Simulation summary

ωB97M-V/C-PCM//B3LYP-D4 run on aqueous cleavage of the Si-N bond of Si(NH2)(OH)2-N(SiH3)2 (a cluster model of silicon nitride) by the HO2⁻ anion with its O-O bond intact, microsolvated by 3 extra waters, 1 mol/L etchant, associative route (remark: this method missed its lab check; the change with temperature is unreliable; ωB97M-V's Si-N barriers are far below those from measured etch rates) finished: log10 k (Eyring, per bond, k in s⁻¹, 80 °C, 1 M etchant) = 2.7
PBE0-D3(BJ)/SMD//B3LYP-D4 run on Si–H bond-breaking reaction of SiH2(OH)-H with water in the aqueous phase, model with 3 extra explicit waters, reacting associatively in pure water (remark: this method missed its lab check; the change with temperature is unreliable) finished: log10 of the Eyring rate constant per bond (s⁻¹) in pure water at 80 °C = -2.4, log10 of the Eyring rate constant per bond (s⁻¹) in pure water at 160 °C = -1.1
r2SCAN-D4/SMD//B3LYP-D4 run on aqueous Si-N bond cleavage of SiF2-NH in the SiF2NH(SiH2NH)3 ring (silicon nitride cluster model) by HF with H3O⁺, 3 extra explicit H2O, [preassociated etchant] = 1 M, associative mechanism (remark: this method missed its lab check; the change with temperature is unreliable; another path, with a much lower barrier, may be taken instead; ωB97M-V's Si-N barriers are far below those from measured etch rates) finished: log10 of the pseudo-first-order Eyring rate constant per bond in s⁻¹ at 80 °C and 1 mol/L preassociated etchant = 6.4
r2SCAN-D4/SMD//B3LYP-D4 run on aqueous-phase reaction of HF with SiH(SiH3)2-SiH3 (Si cluster model) that breaks the Si-Si bond, 1 further explicit water, etchant at 1 mol/L, associative path (remark: this method missed its lab check; the change with temperature is unreliable) finished: log10 k (Eyring, per bond, k in s⁻¹, 80 °C, 1 M etchant) = -12.0
PBE0-D3(BJ)/SMD//B3LYP-D4 run on aqueous H2O2–NH3 oxidation of the Ge–H bond of Ge(SiH3)3–H as a molecular model of SiGe, extra explicit H2O: 3, etchant: 1 M and preassociated, oxidation: single-step (remark: this method missed its lab check; the change with temperature is unreliable; B3LYP-D4 and ωB97M-V disagree, so the saddle may be misplaced; ωB97M-V's barriers for Ge and SiGe are far above those from measured etch rates) finished: log10 of the pseudo-first-order Eyring rate constant per bond in s⁻¹ at 80 °C and 1 mol/L preassociated etchant = -6.8
r2SCAN-D4/SMD//B3LYP-D4 run on cleavage of the Si–N bond in the silicon nitride model cluster Si(NH2)F2-N(SiH3)2 by aqueous HF2⁻ in the presence of NH4⁺, 3 extra explicit H2O, [preassociated etchant] = 1 M, associative mechanism (remark: this method missed its lab check; the change with temperature is unreliable; probably overstates the barrier, as another protonated group would leave first; ωB97M-V's Si-N barriers are far below those from measured etch rates) finished: log10 of the pseudo-first-order Eyring rate constant per bond in s⁻¹ at 80 °C and 1 mol/L preassociated etchant = 7.0
ωB97M-V/C-PCM//B3LYP-D4 run on Si-O bond breaking by H2PO4⁻ (aqueous, SiO_xN_y cluster model Si(NH2)3-OSiH3), microsolvated by 3 extra waters, 1 mol/L etchant, associative route (remark: this method missed its lab check; the change with temperature is unreliable; probably overstates the barrier, as another protonated group would leave first) finished: log10 k (Eyring, per bond, k in s⁻¹, 80 °C, 1 M etchant) = -1.1, log10 k (Eyring, per bond, k in s⁻¹, 160 °C, 1 M etchant) = 1.0
r2SCAN-D4/SMD//B3LYP-D4 run on the aqueous cleavage of the Si-C bond of Si(OH)3-C2H5 (a cluster model of a low-k film, as made or after a plasma) by HF2⁻, 3 further explicit waters, etchant at 1 mol/L, associative path (remark: this method missed its lab check; the change with temperature is unreliable) finished: log10 k (Eyring, per bond, k in s⁻¹, 80 °C, 1 M etchant) = -9.5
DLPNO-CCSD(T)/CBS//B3LYP-D4 plus ωB97M-V/SMD solvation run on H3O⁺-assisted aqueous hydrolysis of the Al-O bond in the Al silicate cluster Al(OH)2(H2O)-OSi(OH)3, hydrolytic pathway, 1 M etchant, 3 added explicit waters (remark: this method missed its lab check; the change with temperature is unreliable; the metal has fewer neighbors than in many solids, so may react far more easily than its film; the metal may hold too few waters; ωB97M-V's barriers on metals are below measured ones; forms with a further bridge, which can be much lower, were left out) finished: log10 k (Eyring, per bond, k in s⁻¹, 80 °C, 1 M etchant) = 5.6
DLPNO-CCSD(T)/CBS//B3LYP-D4 plus ωB97M-V/SMD solvation run on Si-Cl bond cleavage in Si(SiH3)3-Cl (cluster model of halogen-etched Si) by aqueous OH⁻, 1 M etchant, +2 explicit H2O, direct reaction, no adduct formed (remark: this method missed its lab check; the change with temperature is unreliable; rough, as its top isn't a saddle) finished: log10 k (Eyring, per bond, k in s⁻¹, 80 °C, 1 M etchant) = 6.0
LC-ωPBE-D3(BJ)/SMD//B3LYP-D4 run on aqueous cleavage of the Si-O bond of Si-OH at a corner of the cage Si4O6, whose other corners bear H (a cluster model of SiO2) by OH⁻, microsolvated by 3 extra waters, 1 mol/L etchant, associative route (remark: this method missed its lab check; the change with temperature is unreliable) finished: log10 k (Eyring, per bond, k in s⁻¹, 80 °C, 1 M etchant) = 3.4
LC-ωPBE-D3(BJ)/SMD//B3LYP-D4 run on H3PO4 attack on a SiF3-NHSi(CH3)3 cluster representing SiCN with Si–N bond rupture in aqueous medium, microsolvated by 3 extra waters, 1 mol/L etchant, associative route (remark: this method missed its lab check; the change with temperature is unreliable; rough, as its top isn't a saddle; ωB97M-V's Si-N barriers are far below those from measured etch rates) finished: log10 k (Eyring, per bond, k in s⁻¹, 80 °C, 1 M etchant) = 2.6, log10 k (Eyring, per bond, k in s⁻¹, 160 °C, 1 M etchant) = 4.7